| formula | space group | functional | remark | highest phonon wavenumber at q = 0 (without LO–TO splitting) [cm-1] |
|---|---|---|---|---|
| magnesium indium selenide | R-3m | r2SCAN+rVV10 | without LO-TO splitting | 273 |